[GGA-PBEsol] SnInAg in R3m: average volume per atom = 22.6 A^3/atom
[GGA-PBEsol] NbVCB in P3m1, cell parameters taken from VNbCN: resistivity–mean free path product in the basal plane = 8.088 10⁻¹⁶ Ω m², ρ0 × λ (∥ c) = 10.85 10⁻¹⁶ Ω m²
[GGA-PBEsol] dipotassium sulfide in Fm-3m: ρ = 1.870 g/cc, ⟨dNN⟩ = 3.168 Å, a-axis lattice constant = 7.316 Å, mean distance d_avg of the 4 nearest atoms from the K site = 3.168 Å; vs experiment: density 1.81 g/cm³ (287 K), a = 7.38 Å (C1 (fluorite or antifluorite type))
[HSE06+D3(BJ)] SbAl3As4 in P-43m: calculated band gap = 0.00 eV
[SevenNet-0 (machine-learned potential)] NbHfB2 in R-3m: formation energy per atom = -0.54 eV per atom
[GGA-PBEsol] h-ScN in P63/mmc: G_VRH = 70.79 GPa, Young's modulus (Voigt–Reuss–Hill average) = 186.7 GPa, polycrystalline Poisson's ratio ν (Hill average) = 0.319
[GGA-PBE] rocksalt lithium fluoride, (111)-plane biaxial strain: +0.5% (remark: doubtful): mh* (harmonic average over directions) = 2.422 m₀
[PET-OMat-S (machine-learned potential)] Hf3SiN4 in Pm-3m: G_VRH = 92.65 GPa, Young's modulus (Voigt–Reuss–Hill average) = 243.8 GPa, elastic constant C11 = 463.2 GPa, elastic constant C12 = 98.88 GPa, elastic constant C44 = 56.80 GPa, polycrystalline Poisson's ratio ν (Hill average) = 0.316
[GGA-PBEsol] Al2PAs in R-3m: formation energy per atom = -0.30 eV per atom
[GGA-PBEsol] W3Ta in Pm-3m: D(E) averaged from about 0.2 eV below to about 0.2 eV above EF = 1.373 states/eV per atom, average Fermi velocity = 3.550 10⁵ m/s, orientationally averaged unscreened plasma frequency = 7.092 eV, mean ρ0 × λ over crystal directions = 5.208 10⁻¹⁶ Ω m²
[GGA-PBEsol] KO3Cl phase II in R3m: lowest q = 0 optical phonon frequency ν_opt (minus sign if imaginary) = 97.02 cm-1
[GGA-PBEsol] NaNCO in R3m, +0.5% biaxial strain in the (0001) plane: lowest q = 0 optical phonon frequency ν_opt (minus sign if imaginary) = 114.6 cm-1